Computed values

[DFT-r2SCAN] CO5Sc5 in C2/m, monoclinic, neutral V(O) (site 3 of 3), 33 atoms/cell: mean outward shift of the defect site's first shell of neighbours = 0.047 Å, largest shift of a host atom = 0.084 Å
[DFT-r2SCAN] Al2GaHf in I4/mmm, tetragonal, neutral Hf(Al), 36 atoms/cell: mean outward shift of the defect site's first shell of neighbours = 0.042 Å, largest shift of a host atom = 0.096 Å